DFT results

crystal	symmetry	system	theory	remark	result
gas-phase ion-pair dissociation e⁻ + TiH<sub>2</sub>F → TiHF⁺ + H⁻ + e⁻	-	-	r²SCAN-D4//ωB97X-D3(BJ)	not checked against measurements	thermochemical threshold at 0 K 9.61 eV
a single Ru adatom on Co(0001)	-	-	RPBE	-	minimum adatom–Co distance at the TS of the lowest-barrier hop 2.31 angstrom; height above the topmost atom of the clean surface at the saddle point of the lowest-barrier hop 1.83 angstrom; Bader charge in the transition state (TS) of the easiest hop -0.12 e; abs(m<sub>s</sub>) of the adatom from Hirshfeld partitioning, saddle point of the lowest-barrier hop 2.08 Bohr magnetons
gaseous VCl2(SMe)	-	name: dichloro(methanethiolato)vanadium	ωB97M-V//ωB97X-D3(BJ)	not checked against measurements	adiabatic ionisation energy to the rearranged cation 8.69 eV
amorphous Al2O3 with 7.2 OH per nm²	-	reaction [C6H6N]* + GaMe3 → Me* + [C6H6N]GaMe2 (GaMe3 = trimethylgallium) at a full inhibitor layer of aniline (bound by aniline + OH* → C6H6N* + H2O; 4.5 per nm²), less one molecule per cell,, 1.11 nm² cell, gas at 10 Pa	transition-state theory on ωB97M-V//r²SCAN+rVV10	not checked against measurements; an unconfirmed saddle; one patch of a glass that a learned potential made; the slab has a lower form; with estimated vibrations	common logarithm of the forward reaction rate coefficient (per second, from the adsorbed state) at 250 °C -3.3
bare Ru(0001) surface	-	reaction [CHO2]* + HfCl4 → Cl* + [CHO2]HfCl3* at a full inhibitor layer of HCOOH (bound by HCOOH → CHO2* + ½ H2; 7.6 per nm²), less one molecule per cell,, 1.57 nm² cell	r²SCAN+rVV10	not checked against measurements	TS energy relative to separated reactants -1.80 eV; E<sub>TS</sub> − E<sub>IS</sub>, with the adsorbed state as initial state (IS) 0.31 eV; reaction energy from the separated reactants to the adsorbed products -1.82 eV
gas-phase reaction GeH3(iPr) → GeH4 + propene	-	-	transition-state theory on ωB97M-V	not checked against measurements	log10[k∞(200 °C)/s⁻¹] -30.2; log10[k∞(300 °C)/s⁻¹] -22.5; log10[k∞(400 °C)/s⁻¹] -17.1
the gas-phase reaction SiCl3(CH2CH2CH3) + Si(NH2)(OSiH3)3 → SiCl2(NH2)(CH2CH2CH3) + SiCl(OSiH3)3	-	second reactant: a molecular model of an amino group on oxide; surface modeled: silicon oxynitride	PBE0-D3(BJ)//ωB97X-D3(BJ)	not checked against measurements	singlet TS enthalpy at 298 K with respect to the isolated reactants (step 1 of 2) 41.6 kJ mol⁻¹
amorphous InGaZnO<sub>4</sub> quenched at 3 K/ps	-	O atom (bonded to 3 In; 3.06 Å from the defect) at interstitial H (charge -1; as H on metal; nearest metals In at 1.9 Å, Zn at 1.9 Å, Zn at 2.5 Å, In at 3.2 Å and In at 3.3 Å)	r2SCAN meta-GGA	not checked against measurements; a learned potential made the glass; usually not the lowest form at this charge; includes a lasting rearrangement of the glass; without the cell's charged background, about 0.2 eV higher per unit of positive charge; with the core hole its sign may differ	initial-state O 1s core-level binding energy shift relative to the O average in the defect-free film -0.36 eV; initial-state chemical shift of the O 1s XPS binding energy from the same atom's defect-free value 0.29 eV
amorphous HfF<sub>4</sub>	-	reaction HfH* + F* + SiH4(g) → HfH2* + SiH3F(g) at a top Hf atom (originally bonded to 6 F), 1.39 nm² cell	r²SCAN+rVV10	not checked against measurements; one site of one small amorphous model	ligand uptake energy (negative = exothermic) 0.75 eV
tetragonal GeSi<sub>3</sub>	#115	Al<sub>i</sub> defect, an ordered alloy	r²SCAN with HSE06 band edges + a hydrogenic model with r²SCAN's band mass	a lower state may be missing; this method missed its lab check	(0/+) level relative to the valence band maximum 0.90 eV; (0/+) level's depth below the conduction band minimum 0.03 eV
solid Ga2(dmae)2(Me)4	-	molecular crystal, space group Pna21, hypothetical packing copied from the In analogue	r²SCAN-D4//rev-vdW-DF2	the same calculation in rev-vdW-DF2 missed its lab check on differences between like compounds; melting and decomposition are ignored; this method overstates metal-organics' vapor pressures, on average over tenfold	vapour pressure at 25 °C expressed as log₁₀(p/Pa) -0.8; vapour pressure at 50 °C expressed as log₁₀(p/Pa) 0.6; vapour pressure at 100 °C expressed as log₁₀(p/Pa) 2.9; vapour pressure at 150 °C expressed as log₁₀(p/Pa) 4.6; temperature giving 1 Torr saturation vapor pressure over the solid 355 K
a free-standing (111) film of 5 cation layers cut from monoclinic (P21/c) HfO2	-	with 3 H2O taken up on each face per 49 Å² cell	r²SCAN+rVV10	not checked against measurements	mean effective coordination number CN_eff for cation plane 1 from the top surface and its counterpart from the bottom surface 6.5; mean effective coordination number CN_eff for cation plane 2 from the top surface and its counterpart from the bottom surface 6.7; mean effective coordination number CN_eff for cation plane 3 from the top surface and its counterpart from the bottom surface 6.7